Simulation summary

When perovskite-type CaTiO3 in which scandium replaces 1 of the titanium atoms and fluorine replaces 1 of the oxygen atoms in 8 formula units (lowest-energy config. found, stress = 0, SG P1, pseudocubic a ≤ b ≤ c) is calculated with LDA (remark: not checked against measurements; functionals disagree on how polar it is; includes local shifts around the defects), the mean Ti polar displacement ⟨ua⟩ is 0.018 Å, the mean Ti polar displacement along the b axis is 0.007 Å and the mean Ti polar displacement along the c axis is 0.000 Å. When BaTiO3 with the perovskite structure (coherent epitaxial (001) film on SrRuO3 substrate, space group P4mm, axes apc ≤ bpc) is calculated with LDA (remark: not checked against measurements), the mean Ti polar displacement ⟨ua⟩ is 0.000 Å, the mean Ti polar displacement along the b axis is 0.000 Å and the mean Ti polar displacement along the c axis is 0.170 Å. When SrTiO3 with the perovskite structure ((110) film at +3% biaxial strain, space group Cc, pseudocubic axes a ≤ b) is calculated with r²SCAN+rVV10 (remark: not checked against measurements; omits the quantum motion that keeps real SrTiO3 non-polar), the mean Ti polar displacement ⟨ua⟩ is 0.081 Å, the mean Ti polar displacement along the b axis is 0.081 Å and the mean Ti polar displacement along the c axis is 0.136 Å. When anatase TiO2 with 1 Ga for Ti and 1 Ta for Ti in 16 formula units (lowest arrangement found, stress-free, space group Pmm2, the ideal anatase cell's axes a ≤ b) is calculated with LDA (remark: not checked against measurements; includes local shifts around the defects), the mean Ti polar displacement ⟨ua⟩ is 0.000 Å, the mean Ti polar displacement along the b axis is 0.000 Å, the mean Ti polar displacement along the c axis is 0.002 Å and the ionic polarization calculated from formal charges is 0.3 μC cm⁻². When perovskite SrTiO3 with 1 Na for Sr and 1 F for O in 8 formula units (lowest arrangement found, stress-free, space group Cm, pseudocubic axes a ≤ b ≤ c) is calculated with PBEsol (remark: not checked against measurements; omits the quantum motion that keeps real SrTiO3 non-polar; includes local shifts around the defects), the mean Ti polar displacement ⟨ua⟩ is 0.070 Å, the mean Ti polar displacement along the b axis is 0.070 Å and the mean Ti polar displacement along the c axis is 0.041 Å. We ran PBEsol on perovskite SrTiO3 with 1 Y for Ti and 1 Ta for Ti in 8 formula units (lowest arrangement found, stress-free, space group P1, pseudocubic axes a ≤ b ≤ c) (remark: not checked against measurements; omits the quantum motion that keeps real SrTiO3 non-polar; includes local shifts around the defects) and found that its mean Ti polar displacement ⟨ua⟩ is 0.079 Å, its mean Ti polar displacement along the b axis is 0.083 Å and its mean Ti polar displacement along the c axis is 0.144 Å. We ran PBEsol on anatase TiO2 with 1 Ca for Ti and 1 O vacancy in 8 formula units (lowest arrangement found, stress-free, space group Cm, the ideal anatase cell's axes a ≤ b) (remark: not checked against measurements; the anatase cell is probably only metastable; includes local shifts around the defects) and found that its mean Ti polar displacement ⟨ua⟩ is 0.000 Å, its mean Ti polar displacement along the b axis is 0.033 Å and its mean Ti polar displacement along the c axis is 0.004 Å. We ran r²SCAN+rVV10 on rutile-type TiO2 with 1 Be on the Ti sublattice and 2 F on the O sublattice per 16-formula-unit cell (stress-free P1 cell, most stable atomic arrangement found, axes from the ideal rutile unit cell (a ≤ b)) (remark: not checked against measurements; the rutile cell is partly reconstructed; the rutile cell can't hold a distortion that may lower it; undoped rutile TiO2 comes out much too soft; includes local shifts around the defects) and found that its mean Ti polar displacement ⟨ua⟩ is 0.032 Å, its mean Ti polar displacement along the b axis is 0.006 Å, its mean Ti polar displacement along the c axis is 0.009 Å and its ionic polarization calculated from formal charges is 11.4 μC cm⁻².